Computed values

## BiAs (bismuth arsenide) in P63/mmc
PET-MAD-S 1.6 (machine-learned potential) results
ΔHf: 0.11 eV atom⁻¹

## intermetallic Ti2WMoAl12 in I4/mmm
PBEsol results
ΔHf: -0.32 eV atom⁻¹

## alpha-gallium(III) nitride
MACE-MPA-0 (machine-learned potential) results
ΔHf: -0.54 eV atom⁻¹
measured: formation enthalpy = -37.7 kcal/mol (standard heat of formation extracted from N2 equilibrium pressure curve, equilibrium N2 pressure)

## ordered AlSe0.25S0.75 in P-6m2
PBE+D3(BJ) results
ΔHf: -0.86 eV atom⁻¹

## Gd2Pd3Si5 in Ibam
PBE+U results
ΔHf: -0.80 eV atom⁻¹

## ZrNF (zirconium nitride fluoride) in F-43m
vdW-DF-C09 results
ΔHf: -2.70 eV atom⁻¹

## ordered Zr0.5Ti0.5S2 in R-3m
PBEsol results
ΔHf: -1.22 eV atom⁻¹

## gold copper bromide AuCuBr2 in P-4m2
PBE+D3(BJ) results
ΔHf: -0.10 eV atom⁻¹

## palladium cobalt silicide PdCoSi2 in P21/m
optB88-vdW results
remark: doubtful: it includes the strain energy of another functional's geometry
ΔHf: -0.47 eV atom⁻¹

## indium aluminum oxide InAlO3 in R3c
r2SCAN results
ΔHf: -2.56 eV atom⁻¹

## ordered TiS1.5Se0.5 in P3m1
PET-OMAD-S (machine-learned potential) results
remark: doubtful: it includes the strain energy of another functional's geometry
ΔHf: -1.17 eV atom⁻¹

## MnTe2 (manganese ditelluride) in P63/mmc
PET-OMat-S (machine-learned potential) results
remark: doubtful: it includes the strain energy of another functional's geometry
ΔHf: -0.15 eV atom⁻¹
measured: MnTe2 (Pa-3): formation enthalpy = -125.6 kJ/mol